Calculated properties

LAK ΔSCF on r2SCAN geometries gives the metal atom (of those within 4 Å) whose 1s level changes most at an O vacancy (charge +2) in amorphous InGaZnO4 (cooled at 3 K/ps) (remark: not checked against measurements; a learned potential made the glass; some sites aren't minima in HSE06; most sites include a lasting rearrangement of the glass) a site-to-site variation (1σ) in the Ga 2p core-level shift across the 11 sites where the atom in question is Ga of 0.54 eV.